Computed values

Task: estimate the DFT-PBEsol result for trigonal PbSn2Se2Te(11-20) (space group No. 156) (6.5 Å film).
Answer: electron affinity (EA) 4.10 eV

Q: What does DFT-r2SCAN give for orthorhombic Bi2Se2Te (space group No. 71)?
A: The heat of formation is -0.29 eV per atom.
In experiments on Bi2Se2Te (R-3m), the formation enthalpy is -128 kJ/mol.

Q: What does DD-r²SCANH give for Pd substituting for Cu in CaCu2SiS4 (space group I-42m) (1 in 8)?
A: The calculated E_LUMO − E_HOMO is 1.472 eV, the net spin magnetization integrated over the cell is 1 Bohr magnetons and the maximum spin magnetic moment on a single atom is 0.570 Bohr magnetons.

Task: estimate the SevenNet-0 (machine-learned potential) result for neutral H at an interstitial site (H_i) in beta-Na2ThF6 (27-atom cell, from the pure elements).
Answer: defect formation energy 2.05 eV

Q: What does r²SCAN+SOC give for monoclinic PtPd3P(110) (space group No. 12) (10.6 Å film)?
A: The DOS near E_F (about ±0.2 eV) is 0.501 states/eV per atom.

Q: What does PET-OMat-S (machine-learned potential) give for a neutral Se vacancy in Na2FeSe2 (space group Ibam) (30-atom cell, from the pure elements) (remark: not the ground state)?
A: The defect formation energy is 2.81 eV.

Task: estimate the DFT-HSE06 result for the (100) surface of Ba2ThAg2Se5 (space group C2/m) (6.3 Å film).
Answer: calculated energy band gap 1.18 eV

Q: What does DFT-r2SCAN give for a neutral Pd-on-Sn antisite defect (Pd_Sn) in tetragonal BaPd4SnP2 (space group No. 123) (32-atom cell, from the pure elements)?
A: The defect formation energy is 1.56 eV.

Task: estimate the DFT-HSE06 result for a substitutional Sn impurity at the Ge site (Sn_Ge) (site 1 of 2) in tetragonal BeCdGe2P4 (space group No. 82) (1 in 10).
Answer: calculated largest energy gap near the Fermi level 1.742 eV and calculated E_LUMO − E_HOMO 1.742 eV

Q: What does DFT-r2SCAN give for the (111) surface of vacancy-ordered double perovskite Rb2HfCl6 (space group Fm-3m) (11.7 Å film)?
A: The surface formation energy is 0.08 J/m2.

Task: estimate the r²SCAN+D3(BJ)-ATM result for a neutral Hg vacancy in Hg2Sb2O7 (space group Fd-3m) (44-atom cell, from the pure elements) (remark: doubtful: a missing or small moment may come from starting with too little spin, or none).
Answer: defect formation energy 4.22 eV

Q: What does DFT-PBEsol give for orthorhombic Tl2Fe3S4 (space group No. 72)?
A: The DOS near E_F (about ±0.4 eV) is 0.713 states/eV per atom.

Task: estimate the DFT-r2SCAN result for orthorhombic ordered Sr0.5Ca0.5PdAg (space group No. 44).
Answer: bulk modulus B_0 76 GPa

Task: estimate the DFT-HSE06 result for a neutral Cu-on-Al antisite (5-fold site) in La2CuZn4Al3 (space group P-4m2) (30-atom cell).
Answer: DOS near E_F (about ±0.4 eV) 0.425 states/eV per atom

Q: What does DFT-HSE06 give for rhombohedral InAl3BAs5(11-20) (space group No. 160) (5.9 Å film)?
A: The IP is 5.02 eV.

Task: estimate the DFT-r2SCAN result for monoclinic Co2V2O7(010) (space group No. 12) (12.7 Å film).
Answer: maximum spin magnetic moment on a single atom 2.602 Bohr magnetons